DFT-PBEsol predicts that a neutral missing Ag atom (V<sub>Ag</sub>) (site 1 of 7) in orthorhombic AuAg<sub>7</sub> (Pmm2, orthorhombic) (32-atom simulation cell, Ag-rich chemical potentials) has a formation energy of 0.85 eV. DFT (LDA) predicts that a neutral H interstitial in PdTaNbS6 (Cm) (27-atom cell, from the pure elements) (remark: doubtful: it includes the strain energy of another functional's geometry) has a formation energy of -0.27 eV. DFT-PBEsol predicts that a neutral Ge vacancy (site 3 of 3) in SnSi3CGe3 (R3m) (32-atom cell, from the pure elements) (remark: doubtful: it includes the strain energy of another functional's geometry) has a formation energy of 2.94 eV. r2SCAN+D3(BJ)-ATM gives a neutral Te vacancy (site 2 of 2) in a sheet of MoSeTe (36-atom cell, from the pure elements) (remark: doubtful: it includes the strain energy of another functional's geometry) a formation energy of 1.79 eV. MACE-MPA-0 (machine-learned potential) predicts that a neutral W vacancy (site 4 of 4) in W4S7Se (P3m1) (48-atom cell, from the pure elements) (remark: doubtful: it includes the strain energy of another functional's geometry) has a formation energy of 4.41 eV. DFT (LDA) gives neutral H at an interstitial site (H<sub>i</sub>) in tetragonal lanthanum oxyiodide (P4/nmm, tetragonal) (supercell size: 24 atoms, reference: pure elements) a formation energy of 2.74 eV. DFT-PBEsol gives a neutral missing Ge atom (V<sub>Ge</sub>) (site 2 of 2) in orthorhombic Ti<sub>4</sub>Pt<sub>4</sub>Ge<sub>3</sub>Si (Amm2, orthorhombic) (supercell size: 24 atoms, reference: pure elements) a formation energy of 4.05 eV. PBE+D3(BJ) predicts that a neutral Sn antisite on the Se site (Sn<sub>Se</sub>) (next to 3 Sn) in rhombohedral SnZnSe<sub>2</sub> (R3m, rhombohedral) (supercell size: 28 atoms, reference: pure elements) has a formation energy of 1.36 eV. DFT-r2SCAN gives a neutral missing Mg atom (V<sub>Mg</sub>) (4-fold site) in trigonal Mg<sub>2</sub>AsI (P3m1, trigonal) (biaxial ε<sub>∥</sub> = -0.75%, (0001) plane in the ordered lattice's basis, cell size 36 atoms, μ<sub>i</sub> at pure-element values) (remark: doubtful: it includes the strain energy of another functional's geometry) a formation energy of 1.49 eV. PET-OMAD-S (machine-learned potential) gives a neutral W-on-Mo antisite in W2Mo (P-3m1) (27-atom cell, Mo-rich) a formation energy of 0.00 eV. DFT (LDA) gives a neutral missing C atom (V<sub>C</sub>) (site 2 of 3) in monoclinic Si<sub>3</sub>C<sub>2</sub>Ge (C2, monoclinic) (supercell size: 36 atoms, reference: pure elements) (remark: doubtful: it includes the strain energy of another functional's geometry) a formation energy of -1.23 eV. DFT-r2SCAN predicts that a neutral missing C atom (V<sub>C</sub>) (next to 3 Hf and 3 Ta) in trigonal HfTaNbC<sub>3</sub> (P3m1, trigonal) (supercell size: 24 atoms, reference: pure elements) has a formation energy of 1.50 eV. SevenNet-l3i5 (machine-learned potential) predicts that a neutral missing Sc atom (V<sub>Sc</sub>) in rhombohedral ScGaAl<sub>2</sub>O<sub>6</sub> (R3, rhombohedral) (supercell size: 40 atoms, reference: pure elements) has a formation energy of 11.94 eV. DFT-r2SCAN gives a neutral missing O atom (V<sub>O</sub>) in anatase hafnium oxide (I4<sub>1</sub>/amd, tetragonal) (30-atom simulation cell, Hf-rich chemical potentials) a formation energy of 1.31 eV. DFT (LDA) predicts that a neutral Ge self-interstitial (Ge<sub>i</sub>) in tetragonal TiPtGe (I-4m2, tetragonal) (biaxial ε<sub>∥</sub> = +0.8%, (001) plane in the ordered lattice's basis, cell size 24 atoms, μ<sub>i</sub> at pure-element values) (remark: doubtful: it includes the strain energy of another functional's geometry) has a formation energy of 1.83 eV. DFT-r2SCAN gives a neutral Sb antisite on the As site (Sb<sub>As</sub>) (site 1 of 5) in trigonal In<sub>4</sub>Ga<sub>2</sub>As<sub>5</sub>Sb (P3m1, trigonal) (supercell size: 36 atoms, reference: pure elements) (remark: doubtful: it includes the strain energy of another functional's geometry) a formation energy of 0.06 eV. DFT (LDA) predicts that a neutral missing P atom (V<sub>P</sub>) (next to 1 Ga and 3 In) in trigonal InGa<sub>2</sub>P<sub>3</sub> (P3m1, trigonal) (supercell size: 24 atoms, reference: pure elements) (remark: doubtful: it includes the strain energy of another functional's geometry) has a formation energy of 2.27 eV. DFT (LDA) gives a neutral missing Al atom (V<sub>Al</sub>) (site 1 of 3) in D023 zirconium trialuminide (I4/mmm, tetragonal) (40-atom simulation cell, Al-rich chemical potentials) (remark: doubtful: it includes the strain energy of another functional's geometry) a formation energy of 2.15 eV. MACE-MPA-0+D3(BJ) (machine-learned potential) predicts that neutral H at an interstitial site (H<sub>i</sub>) in rhombohedral AlInO<sub>3</sub> (R3c, rhombohedral) (supercell size: 40 atoms, reference: pure elements) has a formation energy of 0.93 eV. MACE-MPA-0 (machine-learned potential) gives a neutral Ga vacancy in InGaN2 (P-4m2) (32-atom cell, from the pure elements) a formation energy of 5.95 eV. DFT-r2SCAN gives a neutral missing Sc atom (V<sub>Sc</sub>) in trigonal ScInAlN<sub>3</sub> (P3m1, trigonal) (supercell size: 24 atoms, reference: pure elements) (remark: doubtful: it includes the strain energy of another functional's geometry) a formation energy of 9.21 eV. DFT-PBEsol gives a neutral missing Si atom (V<sub>Si</sub>) in hexagonal TiTaSi<sub>2</sub> (P-6m2, hexagonal) (supercell size: 36 atoms, reference: pure elements) (remark: doubtful) a formation energy of 2.35 eV. DFT-PBE predicts that a neutral Si vacancy (site 1 of 2) in SnSi5C6 (P31m) (36-atom cell, from the pure elements) has a formation energy of 7.76 eV. DFT-PBEsol gives a neutral As antisite on the In site (As<sub>In</sub>) in trigonal indium arsenide (P3m1, trigonal) (36-atom simulation cell, As-rich chemical potentials) (remark: doubtful) a formation energy of 1.15 eV. MACE-MPA-0 (machine-learned potential) gives a neutral missing O atom (V<sub>O</sub>) (next to 3 Mg and 3 Zn) in monoclinic MgZnO<sub>2</sub> (C2/m, monoclinic) (supercell size: 32 atoms, reference: pure elements) a formation energy of 5.52 eV. DFT-PBEsol gives neutral H at an interstitial site (H<sub>i</sub>) in orthorhombic W<sub>4</sub>GeSi<sub>7</sub> (Amm2, orthorhombic) (supercell size: 36 atoms, reference: pure elements) a formation energy of 1.28 eV. DFT-PBE gives a neutral O vacancy (next to 1 Ti) in Pb3ZrTi2O9 (Cmm2) (30-atom cell, from the pure elements) a formation energy of 5.02 eV. PET-OMAD-S (machine-learned potential) gives a neutral S-on-Sn antisite in PbSnSSe (R3m) (28-atom cell, from the pure elements) a formation energy of 1.71 eV. PET-OMat-S (machine-learned potential) gives a neutral C antisite on the Ge site (C<sub>Ge</sub>) (site 1 of 5) in monoclinic SnSi<sub>5</sub>Ge<sub>5</sub>C (Pm, monoclinic) (supercell size: 24 atoms, reference: pure elements) a formation energy of 2.05 eV. PW91 gives the V_Ge^0 defect (next to 1 Se and 2 Te) in Ge4SSeTe2 (No. 6) (32-atom supercell, elemental reference states) (remark: doubtful: it includes the strain energy of another functional's geometry) a formation energy of 0.90 eV. SevenNet-l3i5 (machine-learned potential) predicts that a neutral As vacancy in TiAsCl (P3m1) (under +1% of biaxial strain in the (0001) plane, 27-atom cell, from the pure elements) (remark: doubtful: it includes the strain energy of another functional's geometry) has a formation energy of 0.41 eV. DFT-PBEsol predicts that a neutral missing In atom (V<sub>In</sub>) in rhombohedral InAlCTe (R3m, rhombohedral) (supercell size: 28 atoms, reference: pure elements) (remark: doubtful) has a formation energy of -0.15 eV.